Calculated properties

We ran r2SCAN on orthorhombic Ru$_2$Ta (110) (Pnma) and found that its specific surface energy is 3.0 J/m2.
We ran r²SCAN+rVV10 on orthorhombic MgO$_5$V$_2$ (023) (Cmcm) and found that its specific surface energy is 1.1 J/m2.
We ran r²SCAN+rVV10 on orthorhombic Na$_2$PtS$_2$ (001) (Cmc2$_1$) and found that its specific surface energy is 0.4 J/m2.
We ran r²SCAN+rVV10 on tetragonal Sn$_2$Te$_3$ (001) (P4/nmm) and found that its specific surface energy is 0.3 J/m2.
We ran r²SCAN+rVV10 on rhombohedral Al$_6$C$_3$N$_2$ (0001) (R$\bar{3}$m) and found that its specific surface energy is 1.4 J/m2.
When orthorhombic Ba$_2$CuSn$_3$ (111) (Fmmm) is calculated with r²SCAN+rVV10, the specific surface energy is 0.7 J/m2.
When orthorhombic K$_4$NaO$_{15}$Ta$_5$ (130) (Pmm2) is calculated with r2SCAN, the specific surface energy is 1.1 J/m2.
When orthorhombic rubidium trisulfide (221) (Cmc2$_1$) is calculated with r²SCAN+rVV10, the specific surface energy is 0.3 J/m2.
We ran r2SCAN on orthorhombic Ga$_2$InN$_3$ (310) (Cmc2$_1$) and found that its specific surface energy is 1.7 J/m2.
When monoclinic Co$_3$Ni$_8$ (112) (C2/m) is calculated with r2SCAN, the specific surface energy is 2.5 J/m2.
We ran r2SCAN on tetragonal Ga$_3$K (110) (I$\bar{4}$m2) and found that its specific surface energy is 0.6 J/m2.
We ran r²SCAN+rVV10 on the (2-1-13) surface of Ag3SnTe3 (R-3) and found that its specific surface energy is 0.4 J/m2.
We ran r2SCAN on tetragonal O$_6$RaSrTi$_2$ (201) (P4/mmm) and found that its specific surface energy is 0.9 J/m2.
When trigonal In$_2$Ni$_2$Sc (01$\bar{1}$1) (P$\bar{3}$m1) (ISPIN = 1) is calculated with r²SCAN+rVV10, the specific surface energy is 1.7 J/m2.
We ran r2SCAN on rhombohedral Sr$_2$Zn$_7$ (0001) (R$\bar{3}$m) and found that its specific surface energy is 0.6 J/m2.
We ran r2SCAN on trigonal Ba$_3$CaIr$_2$O$_9$ (01$\bar{1}$1) (P$\bar{3}$m1) and found that its specific surface energy is 1.2 J/m2.
We ran r²SCAN+rVV10 on monoclinic AgCuIn$_2$Se$_2$Te$_2$ (11$\bar{1}$) (C2) and found that its specific surface energy is 0.5 J/m2.
When the (10-10) surface of BaTiSe3 (P63/mmc) is calculated with r²SCAN+rVV10, the specific surface energy is 0.4 J/m2.
When orthorhombic Hf$_3$MoZn$_2$ (132) (Cmmm) is calculated with r2SCAN, the specific surface energy is 2.0 J/m2.
When the (111) surface of LiTiPd6 (Fm-3m) is calculated with r2SCAN, the specific surface energy is 1.5 J/m2.
We ran r2SCAN on tetragonal AlCu$_2$GaS$_4$ (100) (I$\bar{4}$) and found that its specific surface energy is 1.0 J/m2.
When tetragonal BiGa$_2$P (001) (I$\bar{4}$2d) is calculated with r²SCAN+rVV10, the specific surface energy is 0.9 J/m2.
When the (110) surface of MnTe (F-43m) is calculated with r2SCAN, the specific surface energy is 0.4 J/m2.
We ran r2SCAN on tetragonal CuNi$_9$Ta$_2$ (112) (P4/mmm) and found that its specific surface energy is 2.5 J/m2.
When orthorhombic NSnTi$_3$ (001) (Cmcm) is calculated with r2SCAN, the specific surface energy is 1.9 J/m2.
When orthorhombic CoGa$_3$GeY (010) (Cmcm) (ISPIN = 1) is calculated with r2SCAN, the specific surface energy is 1.2 J/m2.
When tetragonal CuZr$_2$ (110) (I4/mmm) is calculated with r2SCAN, the specific surface energy is 1.9 J/m2.
We ran r2SCAN on the (111) surface of Dy3MgIn (Cmcm) and found that its specific surface energy is 1.1 J/m2.
When the (0001) surface of YBiSe3 (R3m) is calculated with r2SCAN (remark: may be polar), the specific surface energy is 0.1 J/m2.
We ran r2SCAN on tetragonal ordered AlSb$_{0.5}$P$_{0.5}$ (110) (P$\bar{4}$m2) and found that its specific surface energy is 0.9 J/m2.
When orthorhombic AlMg$_2$Pd$_5$ (201) (Pbam) is calculated with r2SCAN, the specific surface energy is 1.5 J/m2.
When rhombohedral O$_6$ScY$_3$ (0001) (R$\bar{3}$) is calculated with r2SCAN, the specific surface energy is 1.4 J/m2.